Task: estimate the DFT (r2SCAN) result for MoSi2-type Au2Al (under biaxial strain of +2% in the (110) plane) (remark: doubtful).
Answer: E_strained − E_unstrained 6.681 meV per atom

Q: What does GFN1-xTB (tight binding) give for wurtzite indium(III) phosphide (-0.75% uniaxial strain parallel to [1-100])?
A: The E_strained − E_unstrained is 0.343 meV per atom and the uniaxial stress σ (positive in tension) is -0.545 GPa.

Task: estimate the DFT (r2SCAN) result for Ta2CN (P3m1) (under biaxial strain of -3% in the (0001) plane) (remark: doubtful).
Answer: E_strained − E_unstrained 24.47 meV per atom

Task: estimate the DFT-PBEsol result for L10 AuCu (+1% uniaxial strain parallel to [100]) (remark: doubtful).
Answer: E_strained − E_unstrained 0.760 meV per atom

Q: What does rVV10 give for Zr2SnS2Se4 (P3m1) (ε = +2.4% along [11-20], all other strain components zero)?
A: The E_strained − E_unstrained is 4.752 meV per atom and the uniaxial stress σ (positive in tension) is 2.438 GPa.

Q: What does DFT-PBEsol give for AuLiCuPSe4 (I-4) (ε = +1.5% along [001], all other strain components zero)?
A: The E_strained − E_unstrained is 0.919 meV per atom and the uniaxial stress σ (positive in tension) is 0.897 GPa.

Q: What does DFT (r2SCAN) give for Na2TlInF6 (R3) (sheared by +1.5% between the [0001] and [11-20] axes)?
A: The E_strained − E_unstrained is 0.148 meV per atom and the shear stress σ_s is 0.198 GPa.

Q: What does MACE-MPA-0+D3(BJ) (machine-learned potential) give for CaN2Cl2 (C2/m) (under biaxial strain of +2.4% in the (001) plane)?
A: The E_strained − E_unstrained is 2.221 meV per atom and the mean in-plane stress (negative in compression) is 0.554 GPa.

Q: What does rev-vdW-DF2 give for NaLiAg2HfS4 (P-42m) (+2% biaxial (001) strain at constant perpendicular cell length)?
A: The E_strained − E_unstrained is 4.290 meV per atom and the mean in-plane stress (negative in compression) is 1.422 GPa.

Task: estimate the DFT-PBEsol result for BeZn4SeTe4 (Imm2) (under biaxial strain of +1.5% in the (001) plane).
Answer: E_strained − E_unstrained 2.574 meV per atom and mean in-plane stress (negative in compression) 1.061 GPa

Q: What does MACE-MPA-0 (machine-learned potential) give for scheelite lanthanum orthoniobate (under biaxial strain of +0.8% in the (001) plane)?
A: The E_strained − E_unstrained is 1.229 meV per atom and the mean in-plane stress (negative in compression) is 1.676 GPa.

Task: estimate the PET-OMat-S (machine-learned potential) result for anti-NiAs-type niobium mononitride (under biaxial strain of +1% in the (11-20) plane).
Answer: E_strained − E_unstrained 4.088 meV per atom and mean in-plane stress (negative in compression) 6.004 GPa

Q: What does PET-OMat-S (machine-learned potential) give for Li2HgSnSeTe3 (Cm) (+0.8% uniaxial strain parallel to [010])?
A: The E_strained − E_unstrained is 0.240 meV per atom and the uniaxial stress σ (positive in tension) is 0.292 GPa.

Task: estimate the GFN1-xTB (tight binding) result for InGa2P3 (I-4m2) (+2.4% biaxial (001) strain at constant perpendicular cell length).
Answer: E_strained − E_unstrained 12.59 meV per atom and mean in-plane stress (negative in compression) 3.403 GPa

Task: estimate the DFT (r2SCAN) result for RbScO2 (P63/mmc) (+2% uniaxial strain parallel to [1-100]).
Answer: E_strained − E_unstrained 3.569 meV per atom and uniaxial stress σ (positive in tension) 3.864 GPa

Task: estimate the DFT (LDA) result for In3GaAsPSb2 (Cm) (under biaxial strain of -1% in the (001) plane).
Answer: E_strained − E_unstrained 1.693 meV per atom and mean in-plane stress (negative in compression) -0.971 GPa

Q: What does r2SCAN+D3(BJ) give for tellurium disulfide (TeS2) (C2) (sheared by +6.75% between the [001] and [010] axes) (remark: doubtful: it relaxed to a cell whose proportions differ from the given one's by over 8%)?
A: The E_strained − E_unstrained is 8.828 meV per atom and the shear stress σ_s is 1.525 GPa.

Task: estimate the DFT (r2SCAN) result for In2AlP2As (I-4m2) (under biaxial strain of +0.8% in the (001) plane).
Answer: E_strained − E_unstrained 0.977 meV per atom and mean in-plane stress (negative in compression) 0.798 GPa

Q: What does DFT (r2SCAN) give for powellite (calcium molybdenum oxide) (+1% biaxial (110) strain at constant perpendicular cell length)?
A: The E_strained − E_unstrained is 1.512 meV per atom and the mean in-plane stress (negative in compression) is 1.821 GPa.

Task: estimate the CHGNet 0.3.0 (machine-learned potential) result for ordered Ga0.25In0.75As (P-3m1) (sheared by +3% between the [1-100] and [0001] axes).
Answer: E_strained − E_unstrained 0.364 meV per atom and shear stress σ_s 0.142 GPa

Q: What does MACE-MPA-0 (machine-learned potential) give for Pb4SnSe2Te3 (R3m) (under biaxial strain of -4.5% in the (0001) plane)?
A: The E_strained − E_unstrained is 23.04 meV per atom and the mean in-plane stress (negative in compression) is -2.504 GPa.

Task: estimate the DFT (LDA) result for Sn5SSe3Te (R3m) (-1.5% uniaxial strain along [0001]).
Answer: E_strained − E_unstrained 0.858 meV per atom and uniaxial stress σ (positive in tension) -0.739 GPa

Q: What does r2SCAN+rVV10 give for Mg2Al2Te4Se (P-3m1) (+1% uniaxial strain parallel to [1-100])?
A: The E_strained − E_unstrained is 0.565 meV per atom and the uniaxial stress σ (positive in tension) is 0.637 GPa.

Task: estimate the DFT-PBEsol result for GaAlB2N4 (Amm2) (under biaxial strain of -1.6% in the (001) plane).
Answer: E_strained − E_unstrained 6.712 meV per atom and mean in-plane stress (negative in compression) -8.163 GPa

Task: estimate the r2SCAN+D3(BJ) result for Sb2S2Te (R-3m) (+1.5% biaxial (0001) strain at constant perpendicular cell length).
Answer: E_strained − E_unstrained 4.175 meV per atom and mean in-plane stress (negative in compression) 1.666 GPa

Q: What does rVV10 give for 2H-WS2 (P63/mmc) (+4.5% shear strain between [0001] and [1-100])?
A: The E_strained − E_unstrained is 1.577 meV per atom and the shear stress σ_s is 0.537 GPa.

Task: estimate the DFT (r2SCAN) result for LaScTa2O8 (C2) (under biaxial strain of -2% in the (100) plane).
Answer: E_strained − E_unstrained 9.860 meV per atom and mean in-plane stress (negative in compression) -6.607 GPa

Task: estimate the DFT-PBEsol result for Tl3TeBr (C2/m) (under biaxial strain of +3% in the (100) plane).
Answer: E_strained − E_unstrained 2.676 meV per atom and mean in-plane stress (negative in compression) 0.325 GPa

Q: What does r2SCAN+D3(BJ) give for MgAl2O4 spinel (Fd-3m) (+2.4% uniaxial strain along [111])?
A: The E_strained − E_unstrained is 6.165 meV per atom and the uniaxial stress σ (positive in tension) is 8.819 GPa.

Task: estimate the PET-OMAD-S (machine-learned potential) result for Sr4Ti3O10 (I4/mmm) (+1% biaxial strain in the (001) plane).
Answer: E_strained − E_unstrained 2.359 meV per atom and mean in-plane stress (negative in compression) 3.014 GPa

Q: What does optPBE-vdW give for InGaZnO4 (R3m) (-4.5% uniaxial strain along [11-20], other dimensions held)?
A: The E_strained − E_unstrained is 19.71 meV per atom and the uniaxial stress σ (positive in tension) is -11.55 GPa.

Task: estimate the DFT (r2SCAN) result for ordered Sr0.5Ca0.5O2 (C2) (under biaxial strain of +3% in the (001) plane).
Answer: E_strained − E_unstrained 10.29 meV per atom and mean in-plane stress (negative in compression) 3.993 GPa